Simulation summary

r2SCAN meta-GGA gives PdPt8Cu2 (space group C2/m) a L* value of 89, an a* value of 0.00, a CIE 1976 b* coordinate of 3 and a CIELAB chroma of 4.
r2SCAN meta-GGA predicts that Hf5Ga3B (space group P63/mcm) has a L* value of 77, an a* value of 3, a CIE 1976 b* coordinate of 1 and a CIELAB chroma of 3.
r2SCAN meta-GGA predicts that Y2Au2In3 (space group C2/m) has a L* value of 81, an a* value of 0.00, a CIE 1976 b* coordinate of 5 and a CIELAB chroma of 5.
r2SCAN meta-GGA predicts that MgHfIr2 (space group P4/mmm) has a L* value of 79, an a* value of -3, a CIE 1976 b* coordinate of 6 and a CIELAB chroma of 7.
r2SCAN meta-GGA gives Sc4CuZnAl2 (space group R-3m) a L* value of 77, an a* value of 0.00, a CIE 1976 b* coordinate of 5 and a CIELAB chroma of 5.
r2SCAN meta-GGA gives Ba2Pd5Sb (space group I4mm) a L* value of 73, an a* value of 0.00, a CIE 1976 b* coordinate of 7 and a CIELAB chroma of 7.
r2SCAN meta-GGA gives Ba3Ag4In4 (space group C2/m) a L* value of 80, an a* value of -2, a CIE 1976 b* coordinate of 18 and a CIELAB chroma of 18.
r2SCAN meta-GGA predicts that MgPt2Au (space group P4/mmm) has a L* value of 81, an a* value of 4, a CIE 1976 b* coordinate of -2 and a CIELAB chroma of 4.